{"compound": "TiN(111) surface with a full O monolayer at bulk-continuation N sites, one in three O present as O-H", "system": "tetrakis(ethylmethylamido)hafnium adsorbed, cell footprint 1.62 nm²", "method": "r2SCAN+rVV10", "change in the cell's dipole moment on adsorption (positive if its positive end points outward) [e Å]": 0.16, "change in work function on adsorption [eV]": -0.18, "zero-point correction to the adsorption energy [eV]": 0.06}
{"compound": "methylated amorphous SiO2 (a model of SiOCH), with 2.8 Si-CH3 and 1.4 OH per nm², carrying the product of O-H* + Ru(dmpd)2 → O-Ru(dmpd)* + Hdmpd", "system": "H2 adsorbed, 1.45 nm² cell", "method": "optB88-vdW//r2SCAN+rVV10", "remark": "not checked against measurements; one patch of a glass that a learned potential made; the precursor's own reaction is doubtful; the slab may have a lower form", "molecular adsorption energy (negative if bound) [eV]": -0.51}
{"compound": "amorphous HfO2 with 6.7 OH per nm²", "system": "reaction O-H* + HfCp(NMe2)3 → O-Hf(C5H5)(NMe2)2* + HNMe2 (HfCp(NMe2)3 = (cyclopentadienyl)tris(dimethylamido)hafnium) at a full inhibitor layer of 1-octanethiol (bound by OctSH + OH* → C8H17S* + H2O; 4.2 per nm²), less one molecule per cell,, 1.19 nm² cell, gas at 10 Pa", "method": "transition-state theory on r2SCAN+rVV10", "remark": "not checked against measurements; a surface atom is drawn up, over an unknown barrier; from a constrained structure, not a true saddle; one patch of a glass that a learned potential made; the top may be a constrained point on the way into the layer; with estimated vibrations", "log10 of the prefactor of the reaction from the adsorbed state in s⁻¹ (250 °C)": 8.1, "log10 of the rate constant of the reaction from the adsorbed state in s⁻¹ (250 °C)": -13.3}
{"compound": "0.50 ML O/W(110) in the (2×1) phase (3-fold hollow sites)", "system": "reaction Hf(NMe2)4 → Hf(NMe2)3* + NMe2* (Hf(NMe2)4 = tetrakis(dimethylamido)hafnium) at a full inhibitor layer of butanethiol (bound by BuSH → C4H9S* + ½ H2; 5.3 per nm²), less one molecule per cell,, surface cell area 1.70 nm², p = 10 Pa", "method": "transition-state theory on r2SCAN+rVV10", "remark": "not checked against measurements; from a constrained structure, not a true saddle; the reference layer relaxed to a lower form; with estimated vibrations", "log10 of the prefactor of the reaction from the adsorbed state in s⁻¹ (250 °C)": 8.1, "log10 of the rate constant of the reaction from the adsorbed state in s⁻¹ (250 °C)": -19.9}
{"compound": "clean (111) surface of copper", "system": "reaction [C4H2S]H* + RuO4 → [C4H2S]ORuO2(OH)* at a full inhibitor layer of thiophene (bound by thiophene → C4H3S* + ½ H2; 4.7 per nm²), cell footprint 1.48 nm²", "method": "r2SCAN+rVV10", "Bader charge of the reacting C atom at the transition state [e]": -0.03, "Bader charge of the reacting H atom at the transition state [e]": 0.18}